Task: estimate the RPBE//rev-vdW-DF2 result for the reaction Al(CH3CH(CH2)CH3)I2* → AlI2* + CH3CH(CH2)CH3* on Al/Cu-terminated θ-CuAl2(101) (remark: this method puts whole depositions too far uphill).
Answer: energy change of the surface reaction, each species adsorbed on its own 0.12 eV

Task: estimate the RPBE//rev-vdW-DF2 result for the reaction SiH3CH3* → SiH2CH3* + H* on Si-terminated NiSi2(111) precovered with 7.8 CO per nm² (1.15 nm² cell) (remark: the layer has a lower arrangement that the search missed; the surface itself rearranges; the layer is metastable).
Answer: TS energy vs. gas-phase reactant 1.16 eV